DFT results

Calculations on a neutral sulfur-site vacancy (V_S) in scandium indium sulfide Sc2InS4 (#141) (cell size N_atoms = 28) with mBEEF yield a density of states within about 0.4 eV of the Fermi level of 0.252 states/eV per atom. With r2SCAN, we obtain for SrZn3Ga2 intermetallic (#191) a density of states within about 0.4 eV of the Fermi level of 0.302 states/eV per atom. With PBEsol, we obtain for silicon incorporated on the aluminum sublattice (Si_Al) in Ca5Ag2Al intermetallic (#69) (substituted fraction x = 1/4) a density of states within about 0.4 eV of the Fermi level of 0.695 states/eV per atom. With SCAN+rVV10, we obtain for a neutral Si vacancy (next to 1 Mo, 2 Nb, 5 Si and 2 W) in NbWMo2Si8 (I4/mmm) (24-atom cell) a density of states within about 0.4 eV of the Fermi level of 0.373 states/eV per atom. With r2SCAN, we obtain for cobalt incorporated on the nickel sublattice (Co_Ni) in Li2NiIn intermetallic (#216) (with 12.5% cobalt) a density of states within about 0.4 eV of the Fermi level of 0.441 states/eV per atom, a spin polarisation near the Fermi level of -0.75 %, a net spin moment of the cell of 1.882 μB and a largest spin moment on one atom of 1.828 μB. Calculations on Y4AsPSe2 (#10) with HSE12s yield a density of states within about 0.4 eV of the Fermi level of 0.276 states/eV per atom. With r2SCAN+D3(BJ), we obtain for Zn substituting for Sn (4-fold site) in La2Pd4Sn3Ge (C222) (1 in 9) a density of states within about 0.4 eV of the Fermi level of 0.541 states/eV per atom. Calculations on Mn2Pd12BiSb (I4/mmm) with r2SCAN yield a density of states within about 0.4 eV of the Fermi level of 0.611 states/eV per atom, a spin polarisation near the Fermi level of -1.79 %, a largest spin moment on one atom of 4.208 μB and an energy of mixing from MnPd6Bi and MnPd6Sb in the P4/mmm structure of 2.264 meV/atom.